Simulation summary

[DFT-PBEsol] Mn4Co3Ni (Amm2): frequency of the lowest Γ-point optical mode (negative values denote imaginary frequencies) = 85.51 cm^-1
[PET-OMat-S (machine-learned potential)] Sc2MnIr2NiAl2 (P-4m2): frequency of the lowest Γ-point optical mode (negative values denote imaginary frequencies) = 92.09 cm^-1
[DFT-PBEsol] CaZrTeO6 (P312): frequency of the lowest Γ-point optical mode (negative values denote imaginary frequencies) = 77.46 cm^-1, direction-averaged optical dielectric constant = 3.867, mean long-wavelength refractive index = 1.966, signed birefringence (n_ε − n_ω) = -0.285
[DFT-PBEsol] Pt2ZnGa2 (P-3m1): frequency of the lowest Γ-point optical mode (negative values denote imaginary frequencies) = 84.38 cm^-1
[SevenNet-l3i5 (machine-learned potential)] GeSiO4 (F-43m): frequency of the lowest Γ-point optical mode (negative values denote imaginary frequencies) = -123.2 cm^-1
[DFT-PBEsol] TaRu4Al3 (P4/mmm): frequency of the lowest Γ-point optical mode (negative values denote imaginary frequencies) = 132.4 cm^-1
[N12] Rb2K2ZnBi2 (R-3m): frequency of the lowest Γ-point optical mode (negative values denote imaginary frequencies) = 15.45 cm^-1
[PET-OMat-S (machine-learned potential)] LaGeBi2 (P4/mmm): frequency of the lowest Γ-point optical mode (negative values denote imaginary frequencies) = 66.25 cm^-1
[MEAM (force field)] VNi5 (Cmmm) (remark: doubtful: it relaxed to a cell whose proportions differ from the given one's by over 8%): frequency of the lowest Γ-point optical mode (negative values denote imaginary frequencies) = 123.2 cm^-1
[PET-OMat-S (machine-learned potential)] Al3NiRh (P3m1): frequency of the lowest Γ-point optical mode (negative values denote imaginary frequencies) = 175.5 cm^-1
[PET-OMat-S (machine-learned potential)] Sc4GeAsTe2 (P2/m): frequency of the lowest Γ-point optical mode (negative values denote imaginary frequencies) = 76.54 cm^-1
[MACE-MPA-0 (machine-learned potential)] MgCdZn2Se4 (I-42m): frequency of the lowest Γ-point optical mode (negative values denote imaginary frequencies) = 56.71 cm^-1